Task: estimate the RPBE//rev-vdW-DF2 result for Ni(Me-amd)2 adsorbed on Ni-terminated δ-Ni2Si(100) (axes b < a < c) precovered with 6.4 CH3 per nm² (1.57 nm² cell, Me-amd: N,N'-dimethylacetamidinate) (remark: the same calculation in rev-vdW-DF2 missed its lab check on clean surfaces; the surface itself rearranges; the layer rearranges into a higher form than its reference, and a lower one may exist).
Answer: adsorption energy E$_{ads}$ (negative = bound) 1.51 eV and ΔE$_{ads}$ relative to the clean surface (positive = weaker adsorption) 3.43 eV